Calculated properties

Crystal  Symmetry  Functional  Lowest optical-branch frequency at the BZ center (negative for an imaginary mode) [cm^-1]
Mg3AsCl3  Pm, no. 6  PBEsol  53.16